Simulation summary

## clean RuAl(110) slab, C atom (bonded to O and Co, and to 2 Ru and Al of the surface; one of 2 alike) of intact adsorbed Co(CO)3(NO), areal coverage of 1.00 per square nanometer
r2SCAN ΔSCF on r2SCAN+rVV10 geometries results
remark: its lab check passed, but had no case like this; at best metastable, as a reacted form is lower
carbon 1s electron binding energy below the Fermi level after calibration against a single experimental peak: 285.31 eV

## adsorbate-free Ru(0001), C atom (bonded to 3 H and C) of intact adsorbed Pt(MeCp)Me3, areal coverage of 0.99 per square nanometer
RPBE ΔSCF on r2SCAN+rVV10 geometries results
remark: its lab check passed, but had no case like this; partly dissociated, with a bond stretched by over 18%; at best metastable, as a reacted form is lower
carbon 1s electron binding energy below the Fermi level after calibration against a single experimental peak: 284.97 eV

## SiO<sub>2</sub> (amorphous, 4.1 surface OH per nm²), C atom (in a molecule with no bond to the surface; bonded to 2 O and C) of intact adsorbed EtCOOH, areal coverage of 0.69 per square nanometer
r2SCAN ΔSCF on r2SCAN+rVV10 geometries results
remark: its lab check passed, but had no case like this; one small patch, and a learned potential made the glass; the surface is metastable, as it has a lower form
C 1s BE (vs. E<sub>vac</sub> of the adsorbate-free surface, one-point calibration to experiment): 294.57 eV

## surface-hydroxylated m-HfO<sub>2</sub>(-111) (2.3 OH_t and 2.3 OH_br per nm²), C atom (bonded to 3 H and S) of intact adsorbed MeSH, areal coverage of 0.76 per square nanometer
HSE06 ΔSCF on r2SCAN+rVV10 geometries results
remark: its lab check passed, but had no case like this
C 1s BE (vs. E<sub>vac</sub> of the adsorbate-free surface, one-point calibration to experiment): 290.51 eV

## gaseous (diisopropylamino)silane (SiH3(NiPr2)), C atom (bonded to H, N and 2 C; one of 2 alike), isolated molecule
r2SCAN ΔSCF on r2SCAN+rVV10 geometries results
binding energy E<sub>b</sub> of the carbon 1s level with respect to the vacuum level on a scale anchored to one measured peak: 291.32 eV
ΔBE(C 1s) vs. gas-phase CH<sub>4</sub> (reference C bonded to 4 H): 0.48 eV
initial-state component of the C 1s binding energy shift with respect to C coordinated by 4 H atoms in gaseous CH<sub>4</sub>: 1.58 eV
final-state contribution to the C 1s core-level shift relative to C bonded to 4 H in gas-phase CH<sub>4</sub>: -1.10 eV

## adsorbate-free Mo(110), C atom (in CO; bonded to O, and to 3 Mo of the surface) of the adsorbed product of the step Ru(dmbd)(CO)3 → Ru(dmbd)(CO)2* + CO* (dmbd = 2,3-dimethylbutadiene), areal coverage of 0.89 per square nanometer
PBEsol ΔSCF on r2SCAN+rVV10 geometries results
remark: its lab check passed, but had no case like this; the product may have lower forms
carbon 1s electron binding energy below the Fermi level after calibration against a single experimental peak: 284.72 eV

## clean NiAl(110) slab, C atom (bonded to 3 F, and to Al of the surface) of intact adsorbed CF3, areal coverage of 1.08 per square nanometer
r2SCAN ΔSCF on r2SCAN+rVV10 geometries results
remark: its lab check passed, but had no case like this; at best metastable, as a reacted form is lower
carbon 1s electron binding energy below the Fermi level after calibration against a single experimental peak: 289.01 eV

## gaseous isobutane, C atom (bonded to H and 3 C), isolated gas-phase molecule
r2SCAN ΔSCF on r2SCAN+rVV10 geometries results
binding energy E<sub>b</sub> of the carbon 1s level with respect to the vacuum level on a scale anchored to one measured peak: 290.66 eV
ΔBE(C 1s) vs. gas-phase CH<sub>4</sub> (reference C bonded to 4 H): -0.18 eV
initial-state component of the C 1s binding energy shift with respect to C coordinated by 4 H atoms in gaseous CH<sub>4</sub>: 0.65 eV
final-state contribution to the C 1s core-level shift relative to C bonded to 4 H in gas-phase CH<sub>4</sub>: -0.83 eV

## α-Al<sub>2</sub>O<sub>3</sub>(1-102) after hydroxylation, with 4.1 OH/nm² in terminal and 4.1 OH/nm² in bridging positions, C atom (in C3H9Si; bonded to 3 H and Si; one of 3 alike) of the adsorbed product of the step O-H* + SiMe3(NMe2) → O-SiMe3* + HNMe2, areal coverage of 0.82 per square nanometer
HSE06 ΔSCF on r2SCAN+rVV10 geometries results
remark: its lab check passed, but had no case like this; the product may have lower forms
C 1s BE (vs. E<sub>vac</sub> of the adsorbate-free surface, one-point calibration to experiment): 288.75 eV

## bare Si(100), with buckled dimers (p(2×2)), C atom (bonded to 3 H and N; one of 3 alike) of intact adsorbed NMe3, coverage 0.85 per nm²
PBEsol ΔSCF on r2SCAN+rVV10 geometries results
C 1s BE (vs. E<sub>vac</sub> of the adsorbate-free surface, one-point calibration to experiment): 291.14 eV

## Ir(111), with a quarter layer of O in fcc hollows (2×2), C atom (bonded to H and 2 C, and to Ir of the surface; C-C 1.42 to 1.49 Å, C-surface Ir 2.23 Å) of intact adsorbed pyrrole, coverage 0.98 per nm²
r2SCAN ΔSCF on r2SCAN+rVV10 geometries results
remark: its lab check passed, but had no case like this; a bond of the surface opens
carbon 1s electron binding energy below the Fermi level after calibration against a single experimental peak: 284.21 eV